Calculated properties

crystal, space group, system, functional, remark, result
amorphous In-Ga-Zn oxide (In:Ga:Zn = 3:1:2), -, "Ga atom (bonded to 4 O; 3.68 Å from the defect) at an O vacancy (charge 0; the missing O was bonded to 1 In and 2 Zn; nearest metals Zn at 1.7 Å, Zn at 1.8 Å, In at 1.8 Å, In at 3.2 Å and Ga at 3.5 Å)", r2SCAN, such values missed their lab check; a learned potential made the glass, ⁷¹Ga QCC (C_Q) 9.8 MHz; asymmetry parameter of the nuclear quadrupole interaction 0.81
"solid Ru(C11H17)(C7H5F6) (C11H17 has SMILES CCc1c(C)c(C)[c-](C)c1C, C7H5F6 has SMILES C=C(C=C([CH2-])C(F)(F)F)C(F)(F)F)", -, "molecular crystal, space group P21, 2 formula units per primitive cell", rev-vdW-DF2, "this method missed its lab check on differences between like compounds; probably too high, as the crystal has no thermal expansion or disorder", solid-to-vapor entropy change at 1 bar and 298 K 209 J/(mol K)
gaseous TiCl3(OH), -, name: trichloro(hydroxo)titanium, binary-encounter-Bethe (BEB) theory on G0W0 levels//ωB97X-D3(BJ), not checked against measurements, σ_max (total electron-impact ionization) 15.4 Å²; electron energy at the ionization cross section maximum 74 eV
C, Fd-3m, "Al on C's site at the intrinsic stacking fault on (111), charge 0, with its carrier, as in a heavily doped crystal", r2SCAN (VASP), -, V_rel (far from the fault) 10.2 Å3
bare Ir(111) substrate, -, "ordered monolayer of the carboxylic acid C13H26O2 (R-COOH → RCOO* + ½ H2, R = dodecyl)", BEEF-vdW on rev-vdW-DF2 geometries, this kind of calculation missed its lab check, "surface coverage that minimizes the energy per molecule (out of 3.93, 4.49 and 5.24) 5.24 molecules/nm²"
3C-SiC, -, "Ag substitutional on Si, 3C polytype, charge -1, spin 1, about C3v symmetry, nucleus: Si with 4 C at 1.81 to 1.90 Å, 3.8 Å from the atom with the most spin, mean of 3 alike", HSE06, -, net spin within the atom's Voronoi cell 0.007 electrons; PAW-sphere s spin population of the atom 0.001 electrons; site-projected net spin of p character (PAW sphere) 0.002 electrons; d contribution to the site's PAW-sphere spin magnetisation 0.002 electrons
amorphous 1:4:1 indium-gallium-zinc oxide, -, "O atom (bonded to 1 In and 2 Ga; 2.91 Å from the defect) at an O vacancy holding one H (charge -1; as H on metal; the missing O was bonded to 1 In, 2 Ga and 1 Zn; nearest metals Zn at 2.1 Å, In at 2.2 Å, Ga at 2.2 Å, Ga at 2.8 Å and Zn at 3.1 Å)", r2SCAN, "such values missed their lab check; a learned potential made the glass; it may ionize in a larger cell; metals trap two of the electrons, and in HSE06 such forms are almost never as stable as charge +1", C_Q (e²qQ/h) of ¹⁷O 6.12 MHz; asymmetry parameter of the nuclear quadrupole interaction 0.81
hexagonal Ru, #194, "Mn-N pair (Mn on Ru's site and interstitial N), 96-site supercell, pair separation 4.26 Å, 1 common host neighbor, N coordinated by 6 Ru", r2SCAN, not checked against measurements; the functionals find different magnetic states, binding energy (positive for attraction) -0.009 eV
trigonal vanadium nitride V₂N, #162, "dissolved Zn, element-rich limits at μ_i = μ_i(pure element) or where a vacancy formation energy reaches zero, other compounds neglected", optB86b-vdW on r2SCAN geometries, not checked against measurements, "equilibrium interstitial diffusion activation energy Q in the V-rich limit, measured from its lowest-energy site 3.63 eV; equilibrium interstitial diffusion activation energy Q in the N-rich limit, measured from its lowest-energy site 5.27 eV"
a free-standing (011) film of 8 cation layers cut from polar orthorhombic (Pca21) Hf0.5Zr0.5O2, -, "polar axis c, Hf and Zr in alternate planes, with 1 × (O added as a peroxide) on each face per 37 Å² cell, faces named by its polarization as cut", r2SCAN on r2SCAN+rVV10 geometries, "not checked against measurements; the film left that phase as it relaxed, and what it became depends on the search", "surface excess energy per unit area relative to the parent crystal and gaseous O₂ at 0 K, averaged over both sides 1.454 J m-2; E − E_ref (ref.: bulk monoclinic P21/c with isolated O₂ at 0 K) 479.8 meV per cation; vacuum level step across the film (positive-polarization side minus negative-polarization side) 0.01 eV"
fluorine interstitial near the heterointerface of an amorphous HfO₂ film on amorphous InGaZn₄O₇, -, "1.9 Å into the amorphous HfO2 from interface 1, bonded to 3 Hf at charge +1, bonded to 4 Hf at charge -1, Fermi level at the VBM of amorphous InGaZn4O7, against F2 molecules", HSE06, one site in one model; includes a wider rearrangement of the stack; the defect moves or rebonds away from this site; not checked against measurements, "ΔE_f, charge state +1 -2.96 eV"
β-Si₃N₄, #176, "H–Ti defect pair (Hᵢ–Ti_Si), net spin moment: 0 μB for charge +1, 1 μB for charge 0, metastable defect configuration for charge 0", HSE06 + one-dimensional multiphonon theory, "from an extrapolated curve; other routes probably dominate; depends on where the coupling is taken; such values missed their lab check badly, and real capture can be far faster", "electron trapping cross-section at 300 K, direct multiphonon mechanism, trap charge +1 before capture 4e-24 cm²; electron trapping cross-section at 150 K, direct multiphonon mechanism, trap charge +1 before capture 3.9e-24 cm²; electron trapping cross-section at 450 K, direct multiphonon mechanism, trap charge +1 before capture 9.5e-24 cm²; direct multiphonon rate coefficient for electron capture at T = 300 K into the defect with initial charge q = +1 5.5e-17 cm³/s; apparent activation energy for thermally activated electron capture, from σ_n(T) near 300 K, capture at charge +1 0.03 eV"
one Nb atom on a free-standing 1H-WSe₂ sheet with an O impurity on one Se site of the upper surface, -, -, RPBE on r2SCAN+rVV10 geometries, "the same calculation in r2SCAN+rVV10 missed its lab check; at its deepest site the atom has taken the place of one W, which it pushed off; a lower state that displaces an atom of the sheet isn't counted", "E_ads at the most favorable site, referenced to the isolated atom, positive for binding 2.46 eV; energy at the most stable site relative to an adatom on the pristine sheet -1.24 eV"
adsorbate-free W(110), -, "surface W atom (bonded to 10 W, and to N of the adsorbate; 0.2 Å above the adsorbate-free surface's top heavy atom; one of 3 alike) beside intact adsorbed Hf(NEtMe)4, adsorbed at a surface density of 0.67 × 10¹⁴ per cm²", r2SCAN ΔSCF on r2SCAN+rVV10 geometries, "its lab check passed, but had no case like this", "W 4f7/2 core-level binding energy relative to E_F (calibrated against one experimental peak) 31.29 eV; W 4f7/2 chemical shift referenced to the substrate's own W 4f7/2 line -0.10 eV; W 4f7/2 XPS shift due to initial-state effects, measured from the substrate's own peak 0.03 eV; final-state term of ΔE_B(W 4f7/2) relative to the substrate peak -0.13 eV"
protolytic elimination of HF from SiH₂F₂ + H₂ to form SiH₃F in the gas phase, -, -, ωB97X-D3(BJ), -, distance between the Si and F atoms of the reacting bond in the first reactant 1.59 Å; Mayer bond order (MBO) of the reactive Si–F bond in the first reactant 1.12; Hirshfeld atomic charge on silicon in reactant 1 0.53 e; reacting H–H bond distance in reactant 2 0.76 Å; bond order (Mayer) of the second reactant's H-H bond involved in the reaction 1.00
amorphous ternary oxide containing indium and gallium in a mole ratio of 1 to 2, -, "Ga atom (bonded to 5 O; 3.81 Å from the defect) at an O vacancy holding one H (charge +1; as H on metal; the missing O was bonded to 1 In and 3 Ga; nearest metals Ga at 1.9 Å, Ga at 1.9 Å, Ga at 2.4 Å, In at 2.7 Å and Ga at 3.2 Å)", HSE06 on r2SCAN geometries, such values missed their lab check; a learned potential made the glass, ⁷¹Ga QCC (C_Q) -22.9 MHz
tetragonal Al₂SbAs, #115, "Ge substitutional on Sb, alloy with an ordered atomic arrangement", r2SCAN+rVV10, -, "number of unpaired electrons in the 0 charge state 1; number of unpaired electrons in the -1 charge state 0.0; m_loc(Ge), q = 0, PAW-sphere projection 0.15 Bohr magnetons"
cubic ZnS (F-43m) with Br on 6.25% of the S sites (1.6×10²¹ cm⁻³), -, "periodic array of neutral dopants, at the undoped r2SCAN lattice, no spin-orbit coupling", TASK on r2SCAN geometries, "the same calculation in HSE06 missed its lab check; the mass is rough, as the band is strongly mixed; the sampled k-points may miss some valleys", optical effective mass of electrons m*_opt 0.424 m₀; unscreened plasma frequency 2.28 eV
Ge substituting for Cu at the (211) twin boundary in θ-CuAl₂, -, solute coverage of one atom per 0.74 nm², r2SCAN, not checked against measurements, "E_seg,min (from a substitutional site in bulk CuAl₂, negative if bound) -0.19 eV"
HfO₂-on-SiO₂ dielectric stack on the (110) surface of silicon, -, O atom (bonded to 3 Hf at 2.00 to 2.20 Å; 2.7 Å from the defect's centre; 4.8 Å into the amorphous HfO2 from the SiO2/HfO2 interface nearest the channel's lower face) at interstitial H (charge -1; 3.7 Å into the amorphous HfO2 from the SiO2/HfO2 interface nearest the channel's lower face) in a stack, HSE06, one small model of the interface; includes a wider rearrangement of the stack, ground-state O partial charge from intrinsic atomic orbitals -0.77 e
tetragonal Ru-Al compound Ru₂Al₃, #139, "free-standing 0.36 nm thick (101) film, 6 atomic planes thick, aluminum outermost on each side, initially 0.58 Å from the aluminum plane beneath, conduction along [11̄1̄] at 300 K", PBEsol + non-self-consistent spin-orbit coupling on rescaled r2SCAN geometries, not checked against measurements; partly reconstructed from the ideal cut, G_ball/W (ΔE_F = -0.2 eV) 2.45 G₀/nm; G_ball/W (ΔE_F = -0.1 eV) 1.97 G₀/nm; G_ball/W (ΔE_F = +0.1 eV) 1.51 G₀/nm; G_ball/W (ΔE_F = +0.2 eV) 1.68 G₀/nm
trivalent Si center back-bonded to two Si atoms and one O atom near the Si(001)/SiO₂ interface, -, "1.2 Å into the Si from interface 1, total charge 0, reaction: Si-H + HCl → Si-Cl + H2", RPBE, one path at one site in one model; the reactants have a lower arrangement; not checked against measurements, E_a (forward) 0.69 eV; reaction energy -1.62 eV
bilayer MgCl₂ stacked AbC AcB with one layer rotated in plane by 180°, -, "stacking written from the bottom layer up, anion sites capitalized", r2SCAN+rVV10, -, interlayer distance between facing atomic planes 3.127 Å; interlayer shear mode (SM) frequency for rigid layers 20.0 cm-1; rigid-layer breathing mode frequency 42.1 cm-1
the gas-phase ligand exchange Ni(CH2CHCH2)Cp + BCl3 → NiCpCl + BCl2CH2CHCH2, -, -, transition-state theory with Eckart tunneling on PBE0-D3(BJ)//ωB97X-D3(BJ), "not checked against measurements; spin-contaminated; needs a change of spin, so may be far slower", log10 of the high-pressure rate constant k_∞ (cm³ molecule⁻¹ s⁻¹) on the singlet potential energy surface at T = 100 °C -19.5; log10 of the high-pressure rate constant k_∞ (cm³ molecule⁻¹ s⁻¹) on the singlet potential energy surface at T = 200 °C -18.6; log10 of the high-pressure rate constant k_∞ (cm³ molecule⁻¹ s⁻¹) on the singlet potential energy surface at T = 300 °C -18.0; log10 of the high-pressure rate constant k_∞ (cm³ molecule⁻¹ s⁻¹) on the singlet potential energy surface at T = 400 °C -17.5